Simulation summary

According to r2SCAN, A15 Nb3Ga [Pm-3n] has a formation energy of -0.24 eV/atom.
According to r2SCAN+rVV10, wurtzstannite Ag₂S₄SnZn has a magnetic moment of 0.00 μB/atom.
According to r2SCAN+U, with HSE06's ε∞, NaBiFeNbO6 [R3] has a static dielectric constant of 30.4.
According to PBEsol, C₃SnTi₄ (101̄1) [P6₃/mmc, no. 194] has a surface energy of 2.21 J/m2.
At the r2SCAN level, BaO₆Sr₅ [C2/m, no. 12] shows a bulk modulus of 89 GPa.
According to PBEsol, ordered Ge₀.₇₅Si₀.₂₅O₂ [Cmmm, no. 65] has a density of 5.74 g/cm³ and an energy above competing phases of 32 meV/atom.
According to r2SCAN+rVV10, BeO₄Se [I4̄, no. 82] has a bulk modulus of 36 GPa.
At the r2SCAN level, ordered Ta₀.₅Nb₂.₅Sn [P4/mmm, no. 123] shows a magnetic moment of 0.00 μB/atom.
At the Boltzmann equation in r2SCAN level, O₈P₂Zn₃ [P2₁/c, no. 14] shows a share of the lattice thermal conductivity that is tunnelling between modes in r2SCAN at 300 K of 21 %, a ratio of the best direction's lattice thermal conductivity to the worst's at 300 K by the Boltzmann equation in r2SCAN of 1.33, a lattice thermal conductivity in its worst direction at 300 K by the Boltzmann equation in r2SCAN of 1.95 W/(m K), a mean width of the phonons, as a share of their frequency, in r2SCAN at 300 K of 3.9 % and a mean lattice thermal conductivity at 300 K by the Boltzmann equation in r2SCAN of 2.34 W/(m K).
According to r2SCAN, Bi₂In [P4/nmm, no. 129] has a density of 9.20 g/cm³, an energy above competing phases of 114 meV/atom, a cohesive energy of 2.26 eV/atom and a states at Fermi level of 0.63 per eV per atom.
At the r2SCAN level, AsMgNa₃ [P3̄m1, no. 164] shows a magnetic moment of 0.00 μB/atom.
According to HSE06, Mg₂Se₆Zn [P2₁/c, no. 14] has a calculated band gap of 1.98 eV.
At the PBEsol level, Co₂Ni₂Si₅Zn [P3̄m1, no. 164] shows a magnetic moment of 0.00 μB/atom.
At the r2SCAN level, Ca₃FeN₃ (0001) [P6₃/m, no. 176] shows a surface energy of 0.87 J/m2.
At the r2SCAN level, Cs₃H₅Mn [I4/mcm, no. 140] shows a density of 3.49 g/cm³, an energy above competing phases of -28 meV/atom and a cohesive energy of 2.14 eV/atom.
According to r2SCAN, CuMn₂ReSi₅ [Imm2, no. 44] has a volume of 11.8 Å³/atom.
At the r2SCAN+rVV10 level, Cs4HgCdSn2 [Pmma] shows a volume of 44.7 Å³/atom.
According to the Boltzmann equation for a metal (on r2SCAN's electron-phonon coupling, with PBEsol's spin-orbit correction), Al₇Hf₃Si₂ [I4̄m2, no. 119] (spin-orbit: if heavy) has a phonon-limited resistivity at 300 K of 16.59 μΩ cm, a phonon-limited resistivity at 300 K along the best direction in r2SCAN, with any correction for spin-orbit coupling of 13.12 μΩ cm, a ratio of the highest to the lowest resistivity by direction in r2SCAN, with any correction for spin-orbit coupling of 2.68, a mean free path of electrons at 300 K in r2SCAN, with any correction for spin-orbit coupling of 22.2 nm, a Drude lifetime of the electrons at 300 K in r2SCAN, with any correction for spin-orbit coupling of 32.3 fs and a resistivity at 300 K of a square wire 8 nm wide in r2SCAN, with any correction for spin-orbit coupling of 53.4 μΩ cm.
According to r2SCAN+rVV10, Au₂Zn₃ [P3̄m1, no. 164] has a magnetic moment of 0.00 μB/atom.
At the AMSET without the carriers' screening of phonons (r2SCAN's bands fitted to HSE06's, with spin-orbit coupling) level, GeSbTe₃ [R3̄, no. 148] (temperature: 600, bands: hse06, carriers: holes, doping: 19) shows a Seebeck coefficient with 10¹⁹ holes per cm³ at 600 K by AMSET of 440 μV/K, a peak power factor with holes at 600 K by AMSET of 23.0 μW/(cm K²), a peak power factor with holes at 600 K by AMSET along the best axis of 26.3 μW/(cm K²), a ratio of the best axis's peak power factor with holes at 600 K by AMSET to the worst axis's at that doping of 1.6 and a peak figure of merit with holes at 600 K for an assumed lattice of 0.89.
At the r2SCAN, from the optical spectrum level, Mg₃N₄O₂Ti₃ [P3̄m1, no. 164] shows a plasma energy of the free electrons of 2.71 eV.
At the revTPSS level, La3Ti4Si2N11 [P4bm] shows a volume of 14.3 Å³/atom.
According to r2SCAN+U, Mg₅Ni₈O₁₃ [P3, no. 143] has a formation energy of -1.94 eV/atom.
At the HSE06 level, CdBeGeO4 [Pnma] shows a volume of 10.5 Å³/atom.